Calculated properties

AgKRbP in P21/m, neutral P monovacancy, 32-atom supercell / DD-RSH-CAM / largest spin moment on one atom: 0.024 μB
GdH3 in P-3c1, neutral H vacancy (9-fold site), 24-atom cell / HISS (remark: doubtful) / spin polarisation near the Fermi level: 88.56 %
(100)-oriented AgScSe2 surface in P212121, 4.0 Å thick layer / HSE / mean distance to the nearest neighbour: 2.647 Å / distance between the film's outermost nuclei: 2.560 Å / shortest distance between two atoms: 2.603 Å
Cu2ZnSnS4 in I-4, P substituting for S, 1 in 16 / HSE / substitution energy: 1.8 eV
rock-salt CrN in Fm-3m, Zn substituting for Cr, 1 in 16 / HSE03 (remark: not the ground state) / density of states within about 0.4 eV of the Fermi level: 0.230 states/eV per atom / spin polarisation near the Fermi level: 99.61 % / net spin moment of the cell: 44 μB / largest spin moment on one atom: 2.674 μB
CuRu6Ta5 in Immm / PET-OMat-S (machine-learned potential) / bulk modulus: 238 GPa
Al3Ru2 in I4/mmm, Li substituting for Al (next to 6 Al and 8 Ru), 1 out of 15 / HSE / density of states within about 0.4 eV of the Fermi level: 0.228 states/eV per atom
BiZn2SbN4 in Pmn21 / DFT-LDA (remark: doubtful: it includes the strain energy of another functional's geometry) / formation energy: 0.0 eV per atom
B6As5Sb in Pm, Ga substituting for B (site 6 of 6), 1 out of 24 / HSE / computed widest gap near the Fermi level: 1.473 eV / computed gap between filled and empty levels: 1.473 eV
(101)-oriented Zr2MgAs2 surface in P4/mbm, 12.8 Å thick layer / SG4 / work function: 3.7 eV
Co4N in Pm-3m, Zn substituting for Co (12-fold site), 1 out of 32 / TM / density of states within about 0.4 eV of the Fermi level: 0.980 states/eV per atom / spin polarisation near the Fermi level: -70.69 % / net spin moment of the cell: 47.88 μB / largest spin moment on one atom: 2.002 μB
Cu8Cr in I4/mmm / MACE-MPA-0 (machine-learned potential) / shear modulus (Hill average): 41.54 GPa / Young's modulus (Hill average): 112.4 GPa / elastic constant C11: 206.3 GPa / elastic constant C12: 62.49 GPa / elastic constant C13: 117.1 GPa / elastic constant C33: 140.2 GPa